Ga1 Pd1 Zr2 (Amm2) | DFT (r2SCAN) | volume-normalised absorption cross-section of a small spherical particle in water over 400–700 nm: 16 μm²/μm³ | volume-normalised absorption cross-section of a small spherical particle in water over 700–1350 nm: 5.4 μm²/μm³
Cu13 Si2 (P-1) | DFT (r2SCAN) | elastic stiffness constant C24: -3.6 GPa | elastic stiffness constant C25: -3.4 GPa | elastic stiffness constant C26: -2.2 GPa | elastic stiffness constant C34: -0.5 GPa | elastic stiffness constant C35: -4.1 GPa | elastic stiffness constant C36: 27.5 GPa